DFT results

Li$_2$RbSeCl (I4mm, No. 107)
functional: vdW-DF2
volume per atom: 25.4 Å³ per atom

Hf3Pd (P4/mmm)
functional: r²SCAN
volume per atom: 19.9 Å³ per atom

SnNi$_2$Au (P4/mmm, No. 123)
functional: HSE
volume per atom: 14.4 Å³ per atom

SnPd$_2$Au (P4/mmm, No. 123)
functional: GGA-PBEsol
volume per atom: 16.4 Å³ per atom

Au$_2$Ti$_3$Ta (Amm2, No. 38)
functional: GGA-PBEsol
volume per atom: 16.6 Å³ per atom

TiScP$_2$ (R-3m, No. 166), at 15 GPa
functional: r²SCAN
volume per atom: 15.3 Å³ per atom

boron monoselenide (R-3m, No. 166)
functional: PET-OMAD-S+D3(BJ) (machine-learned potential)
volume per atom: 15.1 Å³ per atom

Pt$_4$MoHf (Pmmm, No. 47)
functional: r2SCAN-L
volume per atom: 16.2 Å³ per atom

Ga$_3$In$_2$BSb$_6$ (Pmm2, No. 25)
functional: r2SCAN+SOC
volume per atom: 28.9 Å³ per atom

AlGaRb$_2$O$_4$ (I-4, No. 82)
functional: PET-MAD-S 1.6 (machine-learned potential)
volume per atom: 15.9 Å³ per atom

Pt3Pd5 (R-3m)
functional: OFR2
volume per atom: 14.8 Å³ per atom

Ga$_2$In$_2$AsP$_3$ (R3m, No. 160)
functional: WC
volume per atom: 24.1 Å³ per atom

B$_4$AlPSb$_4$ (R3m, No. 160)
functional: PET-MAD-S 1.6 (machine-learned potential)
volume per atom: 18.5 Å³ per atom

Mg3ZnO4 (P4/nmm), -0.75% biaxial strain in the (001) plane
functional: PET-OMAD-S (machine-learned potential)
volume per atom: 9.4 Å³ per atom

HfIrPtAu (Pmmm)
functional: PET-OMat-S (machine-learned potential)
volume per atom: 16.6 Å³ per atom

PbThRb$_2$SeS$_3$ (Pm, No. 6)
functional: r2SCAN+SOC
volume per atom: 31.2 Å³ per atom